| Compound | Space group | System | Functional | Remark | Result | lab value |
|---|---|---|---|---|---|---|
| Ni2PtFe2Mn | #10 | - | GAM | - | near-Fermi-level density of states (DOS, window half-width ≈ 0.2 eV) 0.665 states/eV per atom; spin polarization P close to the Fermi level -50.27 %; largest local magnetic moment (spin contribution) 3.577 μB | - |
| MoWO6 | #160 | - | DFT-HSE06 | - | electron effective mass 0.84 m_0 | - |
| MoSi3C4 | #42 | Aem2 ordered phase | MACE-MPA-0 (machine-learned potential) | - | volume per atom 11 Å^3/atom | - |
| CuAlSnSe4 | Imma | on the lattice of CuIrSnSe4 | DFT-PBEsol | doubtful: the gap is so narrow that the bands may be crossed or inverted | calculated bandgap 0.1 eV | unstrained CuAlSnSe4 (tetragonal): band gap 1.9 eV |
| TiWNb2O8 | #65 | - | DFT-PBEsol | - | wavenumber of the lowest-lying optical phonon at the Brillouin zone centre (negative if imaginary) 110.3 cm⁻¹ | - |
| SnZn2Te3 | #164 | - | DFT-HSE06 | - | near-Fermi-level density of states (DOS, window half-width ≈ 0.2 eV) 0.129 states/eV per atom; G_H 26.88 GPa; modulus of elasticity (Hill average) 69.19 GPa; elastic modulus C11 88.92 GPa; elastic modulus C12 38.14 GPa; elastic modulus C13 35.95 GPa | - |
| C7H5BrTe2 | #4 | - | HSE06+D3(BJ) | - | calculated direct band gap 0.832 eV | - |
| USn | I41/amd | - | MACE-MPA-0 (machine-learned potential) | - | volume per atom 25 Å^3/atom | - |
| CaInF6 | Fm-3m | +3% biaxial strain in the (001) plane | BEEF-vdW | doubtful: the average over energy may be far from the value at the Fermi level itself, and can even change the other way | near-Fermi-level density of states (DOS, window half-width ≈ 0.2 eV) 1.812 states/eV per atom | - |
| Co3RhN | #221 | - | DFT-r2SCAN | - | near-Fermi-level density of states (DOS, window half-width ≈ 0.2 eV) 0.926 states/eV per atom; spin polarization P close to the Fermi level -83.24 %; G_H 107.2 GPa; modulus of elasticity (Hill average) 280.6 GPa; elastic modulus C11 399.2 GPa; elastic modulus C12 166.1 GPa | - |
| CdPd3 | #221 | - | BEEF-vdW | - | near-Fermi-level density of states (DOS, window half-width ≈ 0.2 eV) 1.062 states/eV per atom; average electron speed at the Fermi level 3.470 10⁵ m/s; G_H 31.16 GPa; modulus of elasticity (Hill average) 86.05 GPa; elastic modulus C11 137.7 GPa; elastic modulus C12 111.7 GPa | - |
| GePtO4 | #109 | - | SCAN | - | directionally averaged hole effective mass (harmonic mean) 1.803 m_0 | - |
| Zn2BaSi | #194 | - | r2SCAN+SOC | - | formation energy from the elements -0.2 eV per atom | - |
| GaRh2Fe | #123 | - | r2SCAN+rVV10 | - | formation energy from the elements -0.5 eV per atom | - |
| NbVO5 | P4/nmm | -1% uniaxial strain along [001] | DFT-r2SCAN | - | energy difference ΔE with respect to the unstrained lattice 0.514 meV per atom; uniaxial stress σ (positive in tension) -0.967 GPa | - |
| Ga2Al2S5Se | #5 | -0.75% biaxial strain parallel to (001) | DFT-HSE06 | - | calculated bandgap 2.0 eV | - |
| Al4GaSc3N8 | #8 | - | DFT-r2SCAN | - | calculated bandgap 3.6 eV | - |
| SnAlPt2Ca | #129 | +1% [110] uniaxial strain | DFT-PBEsol | - | volume per atom 20 Å^3/atom | - |
| MnCaO2 | #123 | moments alternating up-down-up-down | DFT-r2SCAN | - | magnetization M 0.0 μB/atom | - |
| HfNb2Pd15Si3 | Cmmm | -1.6% uniaxial strain along [010] | DFT-PBEsol | - | volume per atom 15 Å^3/atom | - |
| ZrPbO3 | #11 | - | DFT-HSE06 | - | lattice parameter along the a axis 5.624 Å; lattice constant b 3.478 Å; length of lattice vector c 7.178 Å; D_calc 8.250 g cm⁻³; mean NN distance 2.117 Å; angle between the a and c axes of the conventional cell 96.69 ° | ZrPbO3 (Pbam): density 8.3 g/cm³ |
| Si3Sn | #225 | - | SevenNet-l3i5 (machine-learned potential) | doubtful: the cell is unstable against strain in DFT | elastic modulus C11 56.96 GPa; elastic modulus C12 72.09 GPa; elastic modulus C44 -75.51 GPa | - |
| FeHfAs | #189 | - | PET-OMat-S (machine-learned potential) | not the ground state | formation energy from the elements -0.7 eV per atom | - |
| CuNiCoAl | #47 | - | HSEsol | doubtful | B_0 156 GPa | - |
| CSi5 | #155 | - | DFT-HSE06 | - | calculated direct band gap 1.527 eV | - |
| In2Cu4Ca3 | #12 | - | vdW-DF | doubtful: it includes the strain energy of another functional's geometry | formation energy from the elements -0.2 eV per atom | - |
| MoTa4 | #87 | - | v2-sregTM | - | calculated bandgap 0.0 eV | - |
| Mg4Au3 | #139 | +3.6% biaxial strain parallel to (110) | DFT-HSE06 | - | calculated bandgap 0.0 eV | - |
| AuCuRb2C4 | #123 | - | BEEF-vdW | - | G_H 14.08 GPa; modulus of elasticity (Hill average) 36.37 GPa; elastic modulus C11 25.18 GPa; elastic modulus C12 11.68 GPa; elastic modulus C13 0.78 GPa | - |
| Zn2BeMgSe4 | #121 | - | rMS-RPBEl | - | electron effective mass 0.17 m_0 | - |
| Si2H2Cl4 | #14 | under 6 GPa pressure | r2SCAN+rVV10 | - | volume per atom 17 Å^3/atom | - |
| Sn3Mg3Se4Te2 | #12 | - | rMS-RPBEl | doubtful: it includes the strain energy of another functional's geometry | formation energy from the elements -0.6 eV per atom | - |